DFT results

Crystal & Space group & Case & Theory & Remark & B 1s BE shift due to initial-state effects, relative to the B-on-Si defect at q = -1 [eV] \\
\hline
4H-SiC & P6$_{3}$mc & complex formed by a boron-on-carbon substitution and silicon on the carbon site, 4H polytype, charge +1, on the C site with 4 Si at 1.89 Å, atom: B with 4 Si at 1.92 to 2.12 Å, part of the defect & r²SCAN ΔSCF & such values missed their lab check, which had only other elements & -0.86 \\